Within HSE06 hybrid DFT, the (111) face of L12 titanium trialuminide (film thickness 4.6 Å) (remark: doubtful) is found to have a computed smallest valence-to-conduction band gap at the same k-point of 0.531 eV.
The (010) face of Cd2MgSe3 in Imm2 (film thickness 12.8 Å) was studied in HSEsol, where its computed smallest valence-to-conduction band gap at the same k-point equals 2.426 eV.